Relaxed structures from a DFT study of Al on Ga's site next to interstitial N in GaN (P63mc)

They can include metastable forms, forms that only their symmetry keeps from distorting, and reference structures, such as a clean host or a free molecule. Many lattices were held, and may come from another functional. Learned potentials proposed many of the starting structures, and made any amorphous part.

A supercell with the defect (1 Al, 35 Ga and 37 N atoms, charge +1, net moment 2 μB), relaxed in r2SCAN:
73
Lattice="-7.9599 2.7574 5.1846 7.9599 -2.7574 5.1846 4.7759 8.2721 5.1846" pbc="T T T"
N -0.052 1.919 1.948
Ga -1.604 0.932 2.588
Ga 1.538 1.211 2.721
N -1.575 0.914 4.538
N 4.778 0.924 4.538
N -0.005 3.693 4.547
N 6.379 -1.841 4.551
N 1.596 0.972 4.615
N -3.183 3.672 4.55
N 3.195 3.691 4.556
Ga 4.793 -0.906 5.174
Ga -3.174 1.829 5.154
Ga 6.371 1.841 5.181
Ga -0.023 1.866 5.214
Ga 3.217 1.86 5.212
Ga -1.598 4.601 5.19
Ga 1.593 4.595 5.193
Ga 4.786 4.621 5.183
Ga 3.2 7.35 5.175
N 6.79 7.107 6.718
N 4.786 -0.901 7.111
N -3.097 1.834 7.115
N 3.2 1.841 7.149
N 6.341 1.877 7.131
N 8.001 4.525 7.12
N -4.784 4.586 7.145
N -1.602 4.595 7.14
N 1.587 4.589 7.143
N 4.758 4.619 7.144
N -0.034 7.337 7.103
N 3.088 7.366 7.128
N 0.022 1.85 7.15
N 5.905 7.623 7.465
Ga 1.609 0.929 7.746
Ga 0.034 9.172 7.694
Ga -1.529 0.914 7.791
Ga 4.782 0.925 7.783
Ga 7.922 0.988 7.779
Ga 9.587 3.624 7.783
Ga -3.183 3.667 7.778
Ga -0.007 3.684 7.786
Ga 3.169 3.659 7.787
Ga 6.358 3.702 7.777
Ga 8.215 6.29 7.799
Ga -4.762 6.438 7.79
Ga -1.605 6.427 7.783
Ga 1.524 6.425 7.772
Ga 4.493 6.346 7.907
N 0.043 9.165 9.626
N 1.595 0.867 9.718
N 0.002 3.671 9.733
N 3.18 3.654 9.737
N 6.36 3.68 9.722
N 9.566 3.673 9.727
N -1.593 6.439 9.734
N 1.592 6.42 9.723
N 7.965 6.435 9.699
N -3.138 9.216 9.714
N 4.734 6.41 9.8
Al -1.518 10.067 10.052
Ga 0.006 7.346 10.345
Ga 6.357 7.361 10.331
Ga 0.013 1.83 10.365
Ga 3.173 1.811 10.368
Ga 1.593 4.584 10.37
Ga 4.767 4.56 10.395
Ga 7.958 4.577 10.351
Ga 3.151 7.364 10.399
N 1.602 4.568 12.322
N 4.772 4.585 12.333
N 3.186 7.353 12.338
N 6.377 7.351 12.3
Ga 4.778 6.425 12.928

A supercell with the defect (1 Al, 35 Ga and 37 N atoms, charge +1, net moment 2 μB), relaxed in HSE06:
73
Lattice="-7.9599 2.7574 5.1846 7.9599 -2.7574 5.1846 4.7759 8.2721 5.1846" pbc="T T T"
N -0.049 1.917 1.951
Ga -1.603 0.932 2.589
Ga 1.539 1.211 2.721
N -1.576 0.915 4.54
N 4.778 0.924 4.54
N -0.005 3.693 4.547
N 6.379 -1.841 4.551
N 1.596 0.971 4.613
N -3.183 3.672 4.551
N 3.195 3.691 4.556
Ga 4.793 -0.906 5.175
Ga -3.174 1.83 5.155
Ga 6.37 1.841 5.181
Ga -0.022 1.867 5.214
Ga 3.215 1.86 5.211
Ga -1.598 4.601 5.189
Ga 1.593 4.595 5.192
Ga 4.786 4.62 5.183
Ga 3.198 7.351 5.176
N 6.788 7.109 6.717
N 4.786 -0.903 7.112
N -3.099 1.832 7.119
N 3.2 1.841 7.148
N 6.342 1.875 7.132
N 8.001 4.527 7.122
N -4.785 4.587 7.147
N -1.601 4.595 7.141
N 1.587 4.59 7.144
N 4.758 4.618 7.146
N -0.033 7.338 7.104
N 3.091 7.365 7.131
N 0.021 1.85 7.15
N 5.912 7.619 7.461
Ga 1.608 0.931 7.744
Ga 0.035 9.172 7.695
Ga -1.529 0.915 7.79
Ga 4.782 0.924 7.782
Ga 7.923 0.986 7.778
Ga 9.586 3.625 7.782
Ga -3.182 3.667 7.778
Ga -0.007 3.684 7.786
Ga 3.168 3.658 7.787
Ga 6.359 3.699 7.777
Ga 8.217 6.288 7.801
Ga -4.761 6.441 7.789
Ga -1.605 6.428 7.782
Ga 1.525 6.426 7.771
Ga 4.493 6.344 7.907
N 0.045 9.164 9.627
N 1.595 0.873 9.716
N 0.001 3.671 9.734
N 3.179 3.654 9.738
N 6.36 3.68 9.723
N 9.565 3.673 9.727
N -1.593 6.439 9.734
N 1.591 6.421 9.723
N 7.965 6.435 9.699
N -3.142 9.214 9.713
N 4.734 6.411 9.798
Al -1.52 10.068 10.042
Ga 0.006 7.345 10.344
Ga 6.357 7.362 10.332
Ga 0.012 1.832 10.365
Ga 3.174 1.812 10.368
Ga 1.592 4.584 10.369
Ga 4.767 4.561 10.394
Ga 7.957 4.576 10.351
Ga 3.151 7.364 10.398
N 1.603 4.569 12.323
N 4.773 4.585 12.332
N 3.185 7.353 12.337
N 6.377 7.351 12.303
Ga 4.776 6.424 12.925

A supercell with the defect (1 Al, 35 Ga and 37 N atoms, charge +1, net moment 2 μB), relaxed in PBEsol:
73
Lattice="-7.9599 2.7574 5.1846 7.9599 -2.7574 5.1846 4.7759 8.2721 5.1846" pbc="T T T"
N -0.053 1.921 1.949
Ga -1.604 0.934 2.589
Ga 1.536 1.21 2.721
N -1.574 0.915 4.538
N 4.778 0.925 4.538
N -0.006 3.693 4.547
N 6.379 -1.84 4.551
N 1.596 0.973 4.616
N -3.183 3.672 4.55
N 3.195 3.69 4.556
Ga 4.793 -0.906 5.174
Ga -3.173 1.829 5.156
Ga 6.37 1.841 5.182
Ga -0.023 1.867 5.214
Ga 3.217 1.861 5.212
Ga -1.599 4.601 5.19
Ga 1.593 4.594 5.194
Ga 4.785 4.621 5.184
Ga 3.197 7.351 5.176
N 6.796 7.103 6.722
N 4.786 -0.901 7.11
N -3.094 1.834 7.115
N 3.2 1.842 7.148
N 0.022 1.851 7.15
N 6.341 1.878 7.131
N 8.002 4.522 7.119
N -4.785 4.585 7.145
N -1.602 4.595 7.14
N 1.587 4.589 7.143
N 4.758 4.621 7.145
N -0.035 7.336 7.103
N 3.087 7.368 7.128
N 5.906 7.623 7.465
Ga 1.61 0.931 7.745
Ga 0.036 9.171 7.693
Ga -1.527 0.914 7.792
Ga 4.782 0.925 7.783
Ga 7.923 0.99 7.78
Ga 9.588 3.623 7.784
Ga -3.183 3.667 7.778
Ga -0.007 3.685 7.787
Ga 3.169 3.66 7.789
Ga 6.357 3.702 7.777
Ga 8.22 6.286 7.799
Ga -4.762 6.438 7.791
Ga -1.605 6.428 7.783
Ga 1.524 6.424 7.773
Ga 4.493 6.35 7.907
N 0.053 9.159 9.624
N 1.594 0.877 9.716
N 0 3.672 9.733
N 3.18 3.654 9.738
N 6.359 3.68 9.722
N 9.565 3.672 9.727
N -1.594 6.44 9.734
N 1.592 6.419 9.723
N 7.966 6.434 9.698
N -3.146 9.213 9.712
N 4.734 6.41 9.801
Al -1.517 10.066 10.05
Ga 0.006 7.344 10.345
Ga 6.358 7.361 10.327
Ga 0.012 1.832 10.366
Ga 3.173 1.811 10.369
Ga 1.592 4.583 10.37
Ga 4.766 4.56 10.395
Ga 7.957 4.576 10.35
Ga 3.149 7.365 10.399
N 1.603 4.567 12.322
N 4.772 4.584 12.332
N 3.185 7.353 12.337
N 6.378 7.351 12.3
Ga 4.777 6.424 12.926

A supercell with the defect (1 Al, 35 Ga and 37 N atoms, charge +1, net moment 2 μB), relaxed in RPBE:
73
Lattice="-7.9599 2.7574 5.1846 7.9599 -2.7574 5.1846 4.7759 8.2721 5.1846" pbc="T T T"
N -0.054 1.922 1.947
Ga -1.603 0.932 2.588
Ga 1.538 1.216 2.722
N -1.575 0.914 4.538
N 4.778 0.924 4.538
N -0.005 3.693 4.547
N 6.379 -1.841 4.552
N 1.597 0.973 4.618
N -3.183 3.672 4.551
N 3.196 3.692 4.557
Ga 4.792 -0.906 5.174
Ga -3.176 1.829 5.154
Ga 6.371 1.84 5.181
Ga -0.024 1.867 5.215
Ga 3.219 1.861 5.213
Ga -1.598 4.601 5.191
Ga 1.593 4.594 5.194
Ga 4.787 4.623 5.183
Ga 3.201 7.35 5.175
N 6.792 7.105 6.715
N 4.787 -0.901 7.111
N -3.094 1.835 7.114
N 6.339 1.879 7.131
N 8.001 4.521 7.119
N -4.783 4.584 7.143
N -1.602 4.595 7.141
N 1.588 4.589 7.143
N 4.759 4.619 7.142
N -0.036 7.337 7.101
N 3.085 7.368 7.126
N 3.201 1.84 7.15
N 0.023 1.851 7.151
N 5.903 7.625 7.466
Ga 1.61 0.929 7.747
Ga 0.034 9.172 7.69
Ga -1.527 0.914 7.792
Ga 4.783 0.924 7.784
Ga 7.922 0.992 7.78
Ga 9.589 3.622 7.784
Ga -3.183 3.666 7.778
Ga -0.007 3.685 7.787
Ga 3.17 3.659 7.788
Ga 6.357 3.704 7.777
Ga 8.219 6.287 7.801
Ga -4.76 6.437 7.791
Ga -1.605 6.427 7.784
Ga 1.522 6.424 7.772
Ga 4.488 6.344 7.908
N 0.046 9.163 9.623
N 1.593 0.867 9.72
N 0.001 3.67 9.734
N 3.18 3.652 9.738
N 6.36 3.68 9.721
N 9.567 3.673 9.727
N -1.594 6.439 9.735
N 1.591 6.42 9.723
N 7.963 6.436 9.699
N -3.138 9.218 9.715
N 4.734 6.409 9.803
Al -1.517 10.066 10.048
Ga 7.958 4.577 10.349
Ga 0.005 7.347 10.345
Ga 6.357 7.362 10.325
Ga 0.014 1.829 10.365
Ga 3.171 1.808 10.368
Ga 1.593 4.583 10.369
Ga 4.767 4.558 10.396
Ga 3.149 7.365 10.4
N 1.604 4.566 12.321
N 4.773 4.585 12.334
N 3.186 7.353 12.338
N 6.378 7.351 12.298
Ga 4.779 6.425 12.928
